crystal & symmetry & system & functional & result \\
\hline
GaAl₂SrGe & Imm2 & - & PET-MAD-S 1.6 (machine-learned potential) & lowest optical phonon at the zone centre (negative if imaginary) 46.10 cm⁻¹ \\
Al₃InP₂As₂ & R3m & (0001) plane strained biaxially by -1% & r2SCAN & lowest optical phonon at the zone centre (negative if imaginary) 53.91 cm⁻¹; mean electronic relative permittivity 8.250; long-wavelength refractive index (mean over directions) 2.872; birefringence (extraordinary less ordinary index) 0.049 \\
AlZnCu₄Zr₂ & P3̄m1 & - & PET-OMat-S (machine-learned potential) & lowest optical phonon at the zone centre (negative if imaginary) 94.17 cm⁻¹ \\
ZnMg₃Si₂O₈ & P3̄m1 & - & rigid-ion Morse (force field) & lowest optical phonon at the zone centre (negative if imaginary) 102.8 cm⁻¹ \\
AgCoBa₂C & P4/mmm & - & r2SCAN & lowest optical phonon at the zone centre (negative if imaginary) 34.20 cm⁻¹ \\
Nb₃Se₂ & R3̄m & - & PET-OMat-S (machine-learned potential) & lowest optical phonon at the zone centre (negative if imaginary) -91.19 cm⁻¹ \\
HgZnSeS & Cc & +2.4% uniaxial strain along [010] & Stillinger-Weber (force field) & lowest optical phonon at the zone centre (negative if imaginary) 77.14 cm⁻¹ \\
Mo₂TaTi₂ & R3̄m & - & PBEsol & lowest optical phonon at the zone centre (negative if imaginary) 157.8 cm⁻¹; resistivity from phonons at 300 K (in the basal plane) 40.90 μΩ cm; resistivity from phonons at 300 K (along c) 31.57 μΩ cm; electron-phonon coupling constant λ 0.625; electrons' mean free path at 300 K 2.761 nm \\
4H-Ag & P63/mmc & -2.4% uniaxial strain along [11-20] & HISS & lowest optical phonon at the zone centre (negative if imaginary) 40.97 cm⁻¹ \\
gallium arsenide & P4₂/mnm & (001) plane strained biaxially by +1.2% & PBEsol & lowest optical phonon at the zone centre (negative if imaginary) 24.91 cm⁻¹ \\
IrHf₂Mg & Fm3̄m & - & PET-OMAD-S (machine-learned potential) & lowest optical phonon at the zone centre (negative if imaginary) 67.74 cm⁻¹ \\
AlCuNiZr & P3̄m1 & - & PET-OMat-S (machine-learned potential) & lowest optical phonon at the zone centre (negative if imaginary) 118.4 cm⁻¹ \\